Calculated properties

[LMBJ] CsTlIn2Cl4 in P2/m (remark: doubtful): directionally averaged hole effective mass (harmonic mean) = 2.048 m0
[SOGGA11] KRbNa₂S₂ (potassium rubidium sodium sulfide) in P4mm, No. 99 (remark: doubtful): directionally averaged hole effective mass (harmonic mean) = 2.270 m0